DFT results

- bare TiN(100) versus amorphous Si3N4 with 4.3 NH2 and 4.3 NH per nm², initial uptake of bis(ethylcyclopentadienyl)ruthenium after the inhibitor N,N-dimethylaniline (100 Pa; a full layer wherever it stays), precursor at 10 Pa: transition-state theory on rev-vdW-DF2//r²SCAN+rVV10 (no better than guessing on published processes) (remark: this method missed its lab check on sticking probabilities; first steps on ideal surfaces, not a film's selectivity; one patch of a glass that a learned potential made; the limits are for a further step that takes 1 s or no time; the slab has a lower form; this approach missed its lab check on selectivity) lower limit of lg(r_TiN(100)/r_Si3N4) at 150 °C 14.8, lower limit of lg(r_TiN(100)/r_Si3N4) at 250 °C 12.1, lower limit of lg(r_TiN(100)/r_Si3N4) at 350 °C 10.2, upper limit of the common logarithm of the ratio of the uptake rate on the (100) surface of TiN to that on Si3N4 at 150 °C 18.7, upper limit of the common logarithm of the ratio of the uptake rate on the (100) surface of TiN to that on Si3N4 at 250 °C 15.2, upper limit of the common logarithm of the ratio of the uptake rate on the (100) surface of TiN to that on Si3N4 at 350 °C 12.9